Simulation summary

1. intermetallic Fe2Ni3Pt3 (Im-3m): r2SCAN site magnetic moment (max.) 3.39 μ_B, J_s 1.15 T, abs((N_↑ − N_↓)/(N_↑ + N_↓)) at E_F 49 %, energy change from FM to the most stable non-FM ordering 79 meV per magnetic atom
2. palladium phosphide PdP (P6_3/mmc), (20-21) surface: r2SCAN E_surf 0.6 J/m^2
3. barium lead ruthenium oxide Ba3PbRuO6 (R-3c): r2SCAN modulus of rigidity (G) 43 GPa, elastic modulus (E) 112 GPa
4. Ba9Bi4C6H6Te4I5F17 (P3): r2SCAN with spin-orbit coupling r2SCAN+SOC band gap 0.07 eV